amorphous HfO2 with 6.7 OH per nm², Cl atom (bonded to In; accepting an H bond from O; one of 2 alike) of intact adsorbed InCl3, coverage 0.84 per nm² | HSE06 ΔSCF on r2SCAN+rVV10 geometries (remark: not checked against measurements; one small patch, and a learned potential made the glass) | core-level Cl 2p3/2 binding-energy shift (relative to Cl bonded to In in gaseous InCl3) -2.72 eV